Computed values

With PBEsol on r2SCAN geometries, we obtain for an added Zn atom in a-MgAl2O4 (in the 0 charge state, mean over the most stable site of each cell) (remark: not checked against measurements; a learned potential made the glass) a dissolution energy relative to bulk Zn of 1.79 eV and a solution energy with a gas-phase Zn atom as reference of 0.21 eV.